PET-MAD, on a structure that it relaxed and DFT didn't gives the (001) face of orthorhombic yttrium ruthenium silicide (Y2Ru2Si) (Immm, No. 71) (slab: large) an E_ads(CO) from MLIP relaxation of -1.09 eV.